Simulation summary

formula & space group & theory & result \\
\hline
monoclinic Li$_2$CrTiSe$_4$ & P2/m & r2SCAN & mean atoms-in-molecules (AIM) charge on Li 0.90 e; mean atoms-in-molecules (AIM) charge on Cr 1.27 e; mean atoms-in-molecules (AIM) charge on Ti 1.64 e; mean atoms-in-molecules (AIM) charge on Se -1.18 e \\
hexagonal manganese mononitride & P6$_3$/mmc & r2SCAN & mean atoms-in-molecules (AIM) charge on Mn 1.51 e; mean atoms-in-molecules (AIM) charge on N -1.51 e \\
Li2MgPaS4 & I-4m2 & r2SCAN & mean atoms-in-molecules (AIM) charge on Li 0.91 e; mean atoms-in-molecules (AIM) charge on Mg 1.71 e; mean atoms-in-molecules (AIM) charge on Pa 2.24 e; mean atoms-in-molecules (AIM) charge on S -1.44 e \\
tetragonal CeInOSe$_2$ & P4/nmm & r2SCAN & mean atoms-in-molecules (AIM) charge on Ce 2.11 e; mean atoms-in-molecules (AIM) charge on In 1.15 e; mean atoms-in-molecules (AIM) charge on O -1.29 e; mean atoms-in-molecules (AIM) charge on Se -0.99 e \\
C12H15N3O4 & P1 & r2SCAN+rVV10 & mean atoms-in-molecules (AIM) charge on H 0.18 e \\
CaPtAl6 & P4/mmm & r2SCAN & mean atoms-in-molecules (AIM) charge on Pt -4.30 e \\
triclinic C$_{16}$H$_{12}$N$_4$O$_2$S & P$\bar{1}$ & r2SCAN+rVV10 & mean atoms-in-molecules (AIM) charge on C 0.16 e; mean atoms-in-molecules (AIM) charge on H 0.04 e \\
monoclinic KNiCoF$_6$ & C2 & r2SCAN+U & mean atoms-in-molecules (AIM) charge on K 0.92 e; mean atoms-in-molecules (AIM) charge on Ni 1.49 e; mean atoms-in-molecules (AIM) charge on Co 1.98 e; mean atoms-in-molecules (AIM) charge on F -0.73 e \\
monoclinic ordered Ba$_{2.5}$Ca$_{0.5}$Ga$_2$ & C2/m & r2SCAN & mean atoms-in-molecules (AIM) charge on Ba 0.90 e; mean atoms-in-molecules (AIM) charge on Ca 1.24 e; mean atoms-in-molecules (AIM) charge on Ga -1.34 e \\
CoPd4Pt3 & C2/m & r2SCAN & mean atoms-in-molecules (AIM) charge on Co 0.63 e; mean atoms-in-molecules (AIM) charge on Pd 0.00 e; mean atoms-in-molecules (AIM) charge on Pt -0.22 e \\
tetragonal CoPd$_3$Pt$_4$ & I4/mmm & r2SCAN & mean atoms-in-molecules (AIM) charge on Co 0.76 e; mean atoms-in-molecules (AIM) charge on Pd 0.08 e; mean atoms-in-molecules (AIM) charge on Pt -0.25 e \\
hexagonal Zr$_4$Ti$_3$ & P6$_3$/m & r2SCAN & mean atoms-in-molecules (AIM) charge on Zr -0.11 e; mean atoms-in-molecules (AIM) charge on Ti 0.18 e \\
Mg14CoSn & P-6m2 & r2SCAN & mean atoms-in-molecules (AIM) charge on Co -3.92 e; mean atoms-in-molecules (AIM) charge on Sn -2.97 e \\
cubic Mg$_3$Mo$_2$Al$_{18}$ & Fd$\bar{3}$m & r2SCAN & mean atoms-in-molecules (AIM) charge on Al 0.26 e \\
BaAlF6 & Fm-3m & r2SCAN & mean atoms-in-molecules (AIM) charge on Ba 1.79 e; mean atoms-in-molecules (AIM) charge on Al 2.64 e; mean atoms-in-molecules (AIM) charge on F -0.74 e \\
BaLaAl & Cmcm & r2SCAN & mean atoms-in-molecules (AIM) charge on Ba 0.45 e; mean atoms-in-molecules (AIM) charge on La 0.81 e; mean atoms-in-molecules (AIM) charge on Al -1.27 e \\
triclinic Bi$_7$O$_4$(PO$_4$)$_4$ & P$\bar{1}$ & r2SCAN & mean atoms-in-molecules (AIM) charge on Bi 1.98 e; mean atoms-in-molecules (AIM) charge on P 3.86 e; mean atoms-in-molecules (AIM) charge on O -1.46 e \\
orthorhombic Ti$_6$O & Cmmm & r2SCAN & mean atoms-in-molecules (AIM) charge on Ti 0.25 e \\
tetragonal Na$_5$Sr$_3$ & P4/mmm & r2SCAN & mean atoms-in-molecules (AIM) charge on Na 0.17 e \\
monoclinic cyanobenzene & Pc & r2SCAN+rVV10 & mean atoms-in-molecules (AIM) charge on H 0.10 e \\
K3Sc2NpSe6 & C2/m & r2SCAN+rVV10 & mean atoms-in-molecules (AIM) charge on K 0.79 e; mean atoms-in-molecules (AIM) charge on Sc 1.82 e; mean atoms-in-molecules (AIM) charge on Np 1.80 e; mean atoms-in-molecules (AIM) charge on Se -1.30 e \\
rhombohedral Li$_4$Sc$_3$PaS$_8$ & R$\bar{3}$m & r2SCAN & mean atoms-in-molecules (AIM) charge on Li 0.91 e; mean atoms-in-molecules (AIM) charge on Sc 1.82 e; mean atoms-in-molecules (AIM) charge on Pa 2.14 e; mean atoms-in-molecules (AIM) charge on S -1.40 e \\
orthorhombic Rb$_4$U$_3$S$_{10}$ & Cmmm & r2SCAN+rVV10 & mean atoms-in-molecules (AIM) charge on Rb 0.84 e; mean atoms-in-molecules (AIM) charge on U 2.16 e; mean atoms-in-molecules (AIM) charge on S -0.99 e \\
tetragonal Sc$_9$MgIn$_2$ & P4/mmm & r2SCAN & mean atoms-in-molecules (AIM) charge on Mg -0.71 e \\
monoclinic Ba$_{14}$Cu$_2$In$_4$N$_7$ & P2/m & r2SCAN+rVV10 & mean atoms-in-molecules (AIM) charge on Ba 1.11 e; mean atoms-in-molecules (AIM) charge on Cu 0.12 e; mean atoms-in-molecules (AIM) charge on In -0.95 e; mean atoms-in-molecules (AIM) charge on N -1.72 e \\
triclinic IrMoTe$_4$ & P1 & r2SCAN+rVV10 & mean atoms-in-molecules (AIM) charge on Ir -0.43 e; mean atoms-in-molecules (AIM) charge on Mo 0.77 e; mean atoms-in-molecules (AIM) charge on Te -0.08 e \\
monoclinic Cr(O$_2$)F$_2$ & C2/m & r2SCAN+rVV10 & mean atoms-in-molecules (AIM) charge on Cr 1.99 e; mean atoms-in-molecules (AIM) charge on O -0.32 e; mean atoms-in-molecules (AIM) charge on F -0.68 e \\
monoclinic C$_{34}$H$_{20}$ & C2 & r2SCAN+rVV10 & mean atoms-in-molecules (AIM) charge on C -0.04 e; mean atoms-in-molecules (AIM) charge on H 0.07 e \\
triclinic C$_{12}$H$_{14}$Cl$_2$Te & P$\bar{1}$ & r2SCAN+rVV10 & mean atoms-in-molecules (AIM) charge on C -0.06 e; mean atoms-in-molecules (AIM) charge on H 0.02 e \\
triclinic C$_{10}$H$_{11}$NTe & P$\bar{1}$ & r2SCAN+rVV10 & mean atoms-in-molecules (AIM) charge on H 0.04 e \\
monoclinic LaCeCu$_2$O$_2$Te$_2$ & Pm & r2SCAN & mean atoms-in-molecules (AIM) charge on La 2.01 e; mean atoms-in-molecules (AIM) charge on Ce 1.99 e; mean atoms-in-molecules (AIM) charge on Cu 0.22 e; mean atoms-in-molecules (AIM) charge on O -1.35 e; mean atoms-in-molecules (AIM) charge on Te -0.87 e \\
monoclinic C$_{16}$H$_{14}$N$_4$O & P2$_1$ & r2SCAN+rVV10 & mean atoms-in-molecules (AIM) charge on C 0.20 e; mean atoms-in-molecules (AIM) charge on H 0.08 e \\